Sc₄RhGa₃(110) surface [P4/mmm, #123], 9.3 Å thick layer
functional: hybrid DFT (HSE06)
calculated E_gap: 0.0 eV

FrNbF₆(112̄0) surface [R3̄, #148], 8.1 Å thick layer
functional: hybrid DFT (HSE06)
calculated E_gap: 7.6 eV

U₂Co₃Si(101̄0) surface [P6₃/mmc, #194], 8.7 Å thick layer
functional: PBEsol+SOC
calculated E_gap: 0.0 eV

CsRbKCdF5 [Imm2]
functional: DD-r²SCANH
calculated E_gap: 9.4 eV